At the DFT-PBE level, the V_Ga⁰ defect (site 2 of 2) in ordered GaAl₀.₅In₀.₅O₃ in R3, no. 146 (pure-element reservoirs, 40-atom supercell) (remark: doubtful: it includes the strain energy of another functional's geometry) shows a formation energy E_f of 9.12 eV.

At the DFT (r2SCAN) level, the (10-10) surface of ScCuSi in P-62m (11.0 Å film) shows a calculated E_gap of 0.00 eV.

According to rev-vdW-DF2, the Se_Sb⁰ defect (site 1 of 2) in GeSb₂Se₄ in R3m, no. 160 (28-atom supercell) has a calculated largest gap near E_F of 0.292 eV and a calculated energy gap between occupied and unoccupied states of 0.000 eV.

According to DFT-PBE, the V_C⁰ defect in CSSc₂ in R3m, no. 160 (pure-element reservoirs, 28-atom supercell) (remark: doubtful: it includes the strain energy of another functional's geometry) has a formation energy E_f of 0.82 eV.

At the PBE+D3+SOC level, a two-dimensional crystal of ordered GaTe₀.₅Se₀.₅ in P3m1, no. 156 (1 ML) (remark: doubtful) shows an ionization energy of 5.10 eV.

At the DFT (LDA) level, the (0001) surface of CoNi₃ in P6₃/mmc, no. 194 (8.0 Å thick) shows a magnetization M of 0.90 Bohr magnetons per atom.

According to WC, Cd₂MgO₆Zn₃ in P31m, no. 157 (remark: doubtful: it includes the strain energy of another functional's geometry) has an E_form of -1.47 eV/atom.

According to PET-MAD-S 1.6 (machine-learned potential), B₃Ru₂ in P6₃/mmc, no. 194 has an E_form of -0.37 eV/atom.